DFT results

Within r2SCAN+U, K2NiFeO4 [I-4] is found to have a magnetic moment per atom of 0.25 μ_B/atom. HfAlInS<sub>5</sub> [P-3m1] was studied in r2SCAN+rVV10, where its magnetic moment per atom equals 0.00 μ_B/atom. Within r2SCAN+rVV10, Nb<sub>2</sub>B<sub>2</sub>O<sub>11</sub>C<sub>2</sub> [Cm] is found to have a magnetic moment per atom of 0.00 μ_B/atom. Within DFT-r2SCAN, TiCuS<sub>2</sub> [R3m] (remark: the magnetic order is undecided) is found to have a magnetic moment per atom of 0.06 μ_B/atom. Within r2SCAN+rVV10, Cs2AgRhCl6 [Fm-3m] is found to have a magnetic moment per atom of 0.00 μ_B/atom. Within r2SCAN+rVV10, Ti<sub>8</sub>CO<sub>4</sub> [P-4m2] is found to have a magnetic moment per atom of 0.00 μ_B/atom. Within DFT-r2SCAN, ThCaSe<sub>2</sub> [I4<sub>1</sub>/amd] is found to have a magnetic moment per atom of 0.00 μ_B/atom. Zn<sub>4</sub>HgTe<sub>5</sub> [Imm2] was studied in r2SCAN+rVV10, where its magnetic moment per atom equals 0.00 μ_B/atom.